compound	space group	theory	result
Ba<sub>2</sub>Pt<sub>6</sub>SiSb	C2/m	r²SCAN	states at the Fermi level 0.35 per eV per atom
PrNi<sub>4</sub>Cd	F-43m	r²SCAN	states at the Fermi level per eV per atom of its element (Pr 5d) 0.19; states at the Fermi level per eV per atom of its element (Ni 3d) 0.53; states at the Fermi level per eV per atom of its element (Cd 4d) 0.003
C9H17NO3	P-1	r2SCAN+rVV10 shifted to the HSE06 gap	refractive index at long wavelengths 1.60; electronic permittivity 2.56; refractive index at 589 nm 1.61; birefringence at long wavelengths 0.094; birefringence at 589 nm 0.101; Abbe number 63
Ra4NpN5	I4	HSE06	theoretical band gap 1.52 eV